DFT results

- orthorhombic AlVO4 (C222_1): r²SCAN dominant Raman mode frequency 1052 cm⁻¹, percent of the area under the Raman spectrum due to the strongest band 49, scattering efficiency per unit path length and solid angle of the strongest Raman peak 130 ×10⁻⁹ per cm per sr, Raman scattering efficiency integrated over the whole spectrum 270 ×10⁻⁹ per cm per sr, mean ε_∞ 2.45